DFT results

Within r2SCAN molecular dynamics, the hafnium recoil atom in hafnium oxide (monoclinic baddeleyite structure, axes a < b < c, β = 99°, bonded to 7 O, 192-atom cell at 0 K, kicked along [0.39 -0.19 -1], 57° from pointing at a bonded neighbour, on a line that passes 1.2 Å from the O atom 3.5 Å ahead) (remark: this method missed its lab check in oxides; may be off, as a trajectory didn't conserve energy well; from the kinematics of one head-on collision with a free atom) is found to have a minimum H ion energy to give the threshold recoil (for any lasting damage) of 1840 eV, a minimum He ion energy to give the threshold recoil (for any lasting damage) of 478 eV, a minimum B ion energy to give the threshold recoil (for any lasting damage) of 190 eV, a minimum F ion energy to give the threshold recoil (for any lasting damage) of 118 eV, a minimum Ar ion energy to give the threshold recoil (for any lasting damage) of 68.6 eV and a minimum As ion energy to give the threshold recoil (for any lasting damage) of 49.2 eV.